{"compound": "O vacancy near the amorphous HfO2/amorphous In2O3 interface", "system": "distance from interface 1 into the amorphous HfO2: 2.0 Å", "method": "HISS", "remark": "one site in one model; one charge is only metastable; a lower structure may be missing; the same calculation in HSE06 missed its lab check", "thermodynamic transition level ε(+2/0) relative to the valence band maximum of amorphous In2O3 [eV]": 3.77}